First-principles data

Within r²SCAN+rVV10, a 6-atom Zn cluster on W(110), with half a layer of O in threefold hollows (2×1) (lowest heaped or upright form) is found to have a d_min(Zn-Zn) in the cluster of 2.40 angstrom, a distance to the nearest surface O atom of 2.11 angstrom, a net Bader charge of the cluster of 0.94 e, a net Hirshfeld spin moment of the cluster of 0.0 Bohr magnetons and an E_adh (vs. isolated cluster at its as-adsorbed geometry, positive if bound) of 7.22 eV.

A Zn atom (bonded to 4 O; 2.44 Å from the defect) at interstitial H (charge +1; as a hydroxyl; nearest metals Zn at 2.4 Å, Zn at 2.4 Å, In at 2.6 Å, Ga at 2.7 Å and In at 2.9 Å) in amorphous phase of In-Ga-Zn-O with 5:1:6 cation stoichiometry was studied in r2SCAN (remark: not checked against measurements; a learned potential made the glass; without the cell's charged background, about 0.2 eV higher per unit of positive charge; with the core hole its sign may differ), where its initial-state ΔBE(Zn 1s) vs. the Zn mean in the defect-free film equals 0.57 eV and its defect-induced initial-state shift in the Zn 1s binding energy of the same atom equals 0.62 eV.

Within HSE06 + transition-state theory with r²SCAN prefactors, an O vacancy binding two H atoms in amorphous In-Ga-Zn-O (In:Ga:Zn = 1:4:1) (mean across sites) (remark: a learned potential made the glass; not checked against measurements) is found to have a log10 of the jump rate in Hz at 100 °C, lowest-barrier H hop between metal neighbours, charge state 0 of 1.3.

The band of the Al-O stretch of O bonded to Al, Ga and Zn (mixed with the skeletal bend at Ga bonded to five O; one mode per cell) at the reacting site before the step O-AlMe(OiPr)* + H2O → O-Al(OH)(OiPr)* + CH4 (earlier: AlMe2(OiPr) monomer binds at O-H and loses Me as CH4) on a-InGaZnO4 terminated by OH at an areal density of 6.9 nm⁻² (1.2 nm² surface cell) was studied in rev-vdW-DF2 (remark: one small patch, and a learned potential made the glass), where its d_avg of the bonds involved in the stretching mode equals 1.775 angstrom.

Within HSE06 on r²SCAN geometries, an O atom (bonded to 1 In and 3 Zn; 2.90 Å from the defect) at an O vacancy (charge +2; the missing O was bonded to 1 In and 3 Zn; nearest metals Zn at 2.5 Å, In at 2.8 Å, Zn at 2.9 Å, Zn at 3.0 Å and Zn at 3.1 Å) in amorphous oxide of In and Zn in the atomic ratio 1:2 (remark: such values missed their lab check; a learned potential made the glass; the sign means little, as η is near 1) is found to have a NQCC C_Q for ¹⁷O of -2.88 MHz.

Within optB88-vdW//rev-vdW-DF2, the elementary step AlHI* → AlI* + H* on the Al/Cu-terminated η2-CuAl(001) surface, with cell axes ordered b < c < a (remark: this method puts whole depositions too far uphill) is found to have a reaction energy with each species adsorbed separately of 0.08 eV.

Within ωB97M-V//r²SCAN+rVV10, SiH2Cl2 adsorbed on GaAs(110) with one OH on each top Ga and one H on each top As (molecularly adsorbed at 0.74 per nm²) (remark: not checked against measurements; the surface is metastable, as it has a lower form; at best metastable, as a reacted form is lower in r2SCAN+rVV10) is found to have an adsorption energy (negative if bound) of -0.72 eV.

one Zr atom on free-standing monolayer 1T-PtSe2 with two Se vacancies, one in each face and as close as they can be was studied in r²SCAN+rVV10 (remark: this method missed its lab check; may not be converged), where its E_TS − E_free atom for penetration through the sheet equals -6.88 eV, its energy change on moving one Zr atom from the bulk to the transition state for crossing the sheet equals -0.92 eV and its energy at the through-sheet saddle point with respect to an adatom on the defect-free sheet equals -3.28 eV.